DFT results

1. 4H-silicon carbide, Tc_Si, 4H polytype, charge 0, spin 1/2, on the quasi-cubic site of Si, about C1 symmetry, nucleus: Si with 4 C at 1.87 to 1.89 Å, 3.1 Å from the atom with the most spin: PBEsol on HSE06 geometries (remark: the isotropic part lacks core polarization) A_iso(²⁹Si) -21.8 MHz, ²⁹Si anisotropic HFCC A_aniso (A∥ = A_iso + 2A_aniso) -2.25 MHz
2. diamond cubic Si in Fd-3m, Bi on Si's site next to Pt on Si's site, charge 0, spin 1/2, about Cs symmetry, nucleus: Si with 4 Si at 2.35 to 2.36 Å, 5.6 Å from the atom with the most spin: DD-PBE0 on HSE06 geometries (remark: the ground state is unsure; the isotropic part lacks core polarization) A_iso(²⁹Si) -26.8 MHz, ²⁹Si anisotropic HFCC A_aniso (A∥ = A_iso + 2A_aniso) -3.85 MHz
3. low quartz (silica), Tc_Si, charge +1, spin 1, about C2 symmetry, nucleus: Si with 4 O at 1.59 to 1.66 Å, 3.23 Å from the atom with the most spin, mean of 2 alike: HSE (remark: the isotropic part lacks core polarization) A_iso(²⁹Si) -6.18 MHz, ²⁹Si anisotropic HFCC A_aniso (A∥ = A_iso + 2A_aniso) -0.98 MHz
4. disilicon dinitride oxide in Cmc2₁, (N_O + O_N) complex, charge +1, spin 1/2, about C1 symmetry, nucleus: Si with 4 N at 1.70 to 1.72 Å, 1.7 Å from the atom with the most spin: DD-PBE0 on HSE06 geometries (remark: the isotropic part lacks core polarization) A_iso(²⁹Si) 31.1 MHz, ²⁹Si anisotropic HFCC A_aniso (A∥ = A_iso + 2A_aniso) -0.91 MHz